Calculated properties

Task: estimate the r2SCAN result for a Fe-for-Ga substitution in monoclinic Ga₂O₃ (Ga site with O coordination number 6 and average bond distance 2.00 Å, supercell moment 5 μB for charge 0, 4 μB for charge -1) (remark: one charge would lose its carrier to a band; the host also self-traps holes; this level is far from its measurements; from an extrapolated curve; such barriers missed their lab check, and real ones can be far lower).
Answer: Marcus hole-capture barrier, q = -1 2.21 eV

Q: What does DD-r2SCAN give for Zn on Si's site next to interstitial Fe in diamond cubic Si (Fd-3m) (net spin 4 μB at charge 0 and 3 μB at charge -1) (remark: such barriers missed their lab check, and real ones can be far lower)?
A: The Marcus barrier height for electron trapping at the defect with charge 0 is 0.38 eV and the Marcus hole-capture barrier, q = -1 is 1.19 eV.

Task: estimate the HSE06 result for a Pt-for-Si substitution in 4H-SiC (P6₃mc) (at a hexagonal (h) Si lattice site, total spin moment 3 μB in the -1 charge state and 2 μB in the -2 charge state) (remark: such barriers missed their lab check, and real ones can be far lower).
Answer: Marcus barrier height for electron trapping at the defect with charge -1 0.05 eV

Q: What does r2SCAN give for a Hf-for-Si substitution next to an O vacancy in low quartz (SiO₂) (μ_tot(q = +2) = 0 μB, μ_tot(q = +1) = 1 μB, q = +1 in a metastable atomic configuration) (remark: it has rearranged away from the named sites; one charge is never the lowest (negative U); an unsure charge correction; one vibration describes it poorly; from an extrapolated curve; such barriers missed their lab check, and real ones can be far lower)?
A: The Marcus barrier height for electron trapping at the defect with charge +2 is 0.17 eV and the Marcus hole-capture barrier, q = +1 is 0.56 eV.